DFT results

We ran spin-polarized r2SCAN+rVV10 on geometries relaxed without spin on the TiN/o-Hf0.5Zr0.5O2/TiN stack in short circuit ((001)-oriented Pca2_1 film, Ti-terminated (111) electrodes) (8 cation planes thick, ordered alloy, rock-salt TiN strained to fit the film, abrupt single-domain model, polarization counted from cubic fluorite, with 1/2 F added for each outermost cation at its top interface, at the bottom electrode) (remark: the same calculation in r2SCAN+rVV10 missed its lab check; sensitive to spin; includes any change in the interface's bonding) and found that its change in the electron barrier on polarization switching (pointing away from the electrode minus toward it) is 0.48 eV.
When an orthorhombic (Pca2_1) ZrO2(001) ferroelectric capacitor with Mo(110) electrodes at zero bias (8-cation-plane slab, molybdenum in the bcc structure strained in plane to fit the ferroelectric, abrupt interfaces, no domain walls, polarization taken relative to the cubic CaF2-type phase) is calculated with PBEsol with a finer k-mesh on r2SCAN+rVV10 geometries (remark: the same calculation in r2SCAN+rVV10 missed its lab check; includes any change in the interface's bonding), the change in the electron barrier on polarization switching (pointing away from the electrode minus toward it) is 0.00 eV.
We ran RPBE on r2SCAN+rVV10 geometries on the W(001)/Pca2_1-Hf0.5Zr0.5O2(001)/W(001) junction in short circuit (8 cation layers thick, ordered alloy, bcc W strained to match the film, abrupt interfaces, single domain, polarization referenced to cubic fluorite) (remark: the same calculation in r2SCAN+rVV10 missed its lab check; the electrode is strained by up to 5.2%; includes any change in the interface's bonding) and found that its change in the electron barrier on polarization switching (pointing away from the electrode minus toward it) is -0.30 eV.
We ran TASK on r2SCAN+rVV10 geometries on (0001)-oriented wurtzite Al0.67Sc0.33N between shorted (110)-oriented molybdenum electrodes (8 cation planes thick, ordered alloy with zigzag chains of the rarer cation, bcc Mo strained to fit the film, abrupt single-domain model, with 1/3 N removed for each outermost cation at its top interface, at the bottom electrode) (remark: the same calculation in r2SCAN+rVV10 missed its lab check; includes any change in the interface's bonding) and found that its change in the electron barrier on polarization switching (pointing away from the electrode minus toward it) is -0.41 eV.
When a shorted parallel-plate capacitor made of (0001)-oriented WZ Ga0.67Sc0.33N and (111)-oriented, titanium-terminated TiC electrodes (single-domain film of 8 cation layers, zigzag-chain ordering of the minority cation, NaCl-type TiC coherently strained to the film) is calculated with r2SCAN+rVV10 (remark: this method missed its lab check; the electrode is strained by up to 6.3%; an interface reacted; rough, as the potential in the film isn't linear; includes any change in the interface's bonding), the change in the electron barrier on polarization switching (pointing away from the electrode minus toward it) is 0.54 eV and the effective screening length is 0.021 Å.
When the IrO2/o-Hf0.5Zr0.5O2/IrO2 stack in short circuit ((001)-oriented Pca2_1 film, O-terminated (100) electrodes) (8 cation planes thick, ordered alloy, rutile IrO2 strained to fit the film, abrupt single-domain model, polarization counted from cubic fluorite, with 1 O added for each outermost cation at its top interface, at the top electrode) is calculated with LDA on r2SCAN+rVV10 geometries (remark: the same calculation in r2SCAN+rVV10 missed its lab check; carriers spilled into the film in r2SCAN+rVV10, so barriers and fields reflect a pinned band edge, not the interface; includes any change in the interface's bonding), the change in the electron barrier on polarization switching (pointing away from the electrode minus toward it) is -1.14 eV.
When the Ir(111)/Pca2_1-Hf0.5Zr0.5O2(111)/Ir(111) junction in short circuit (6 cation planes thick, ordered alloy, fcc Ir strained to fit the film, abrupt single-domain model, polarization counted from cubic fluorite, with 1/2 O added for each outermost cation at its top interface, at the bottom electrode) is calculated with LDA on r2SCAN+rVV10 geometries (remark: the same calculation in r2SCAN+rVV10 missed its lab check; includes any change in the interface's bonding), the change in the electron barrier on polarization switching (pointing away from the electrode minus toward it) is -0.09 eV.
When an orthorhombic (Pca2_1) Hf0.5Zr0.5O2(111) ferroelectric capacitor with Ru(0001) electrodes at zero bias (6 cation planes thick, ordered alloy, hcp Ru strained to fit the film, abrupt single-domain model, polarization counted from cubic fluorite, with Zn in place of all the outermost cations and 1 O removed for each outermost cation at its top interface, at the top electrode) is calculated with PBEsol with a finer k-mesh on r2SCAN+rVV10 geometries (remark: the same calculation in r2SCAN+rVV10 missed its lab check; includes any change in the interface's bonding), the change in the electron barrier on polarization switching (pointing away from the electrode minus toward it) is 0.30 eV.
When a shorted capacitor of polar (Pca21) ZrO2 (001) on Ti-ended TiN(111) and under Mo(110) (8 cation planes thick, rock-salt TiN and bcc Mo strained to fit the film, abrupt single-domain model, polarization counted from cubic fluorite, at the top electrode) is calculated with LDA on r2SCAN+rVV10 geometries (remark: the same calculation in r2SCAN+rVV10 missed its lab check; a band edge is near the Fermi level in r2SCAN+rVV10, so carriers may spill into the film; electrons in the film probably pin an interface's barrier; includes any change in the interface's bonding), the change in the electron barrier on polarization switching (pointing away from the electrode minus toward it) is -0.16 eV.
When an MFM capacitor at 0 V (ferroelectric: tetragonal P4mm PbTiO3 (001), both electrodes: Au (001)) (17 cation planes, terminated by PbO, fcc Au electrodes lattice-matched to the film by strain, abrupt single-domain supercell) is calculated with RPBE on r2SCAN+rVV10 geometries (remark: the same calculation in r2SCAN+rVV10 missed its lab check; the electrode is strained by up to 5.7%; includes any change in the interface's bonding), the change in the electron barrier on polarization switching (pointing away from the electrode minus toward it) is 1.05 eV.
When the VN/o-ZrO2/VN stack in short circuit ((001)-oriented Pca2_1 film, N-terminated (111) electrodes) (8 cation monolayers, rocksalt VN epitaxially strained to the ferroelectric, atomically sharp interfaces, monodomain, P referenced to the Fm-3m fluorite phase) is calculated with spin-polarized r2SCAN+rVV10 on geometries relaxed without spin (remark: the same calculation in r2SCAN+rVV10 missed its lab check; the electrode is strained by up to 5.0%; an electrode reconstructed; includes any change in the interface's bonding), the change in the electron barrier on polarization switching (pointing away from the electrode minus toward it) is -0.89 eV.
When a shorted capacitor of polar (Pca21) HfO2 (111) between Ru(0001) electrodes (6 cation planes thick, hcp Ru strained to fit the film, abrupt single-domain model, polarization counted from cubic fluorite, with 1/2 N added for each outermost cation at its top interface, at the bottom electrode) is calculated with PBEsol with a finer k-mesh on r2SCAN+rVV10 geometries (remark: the same calculation in r2SCAN+rVV10 missed its lab check; includes any change in the interface's bonding), the change in the electron barrier on polarization switching (pointing away from the electrode minus toward it) is -0.13 eV.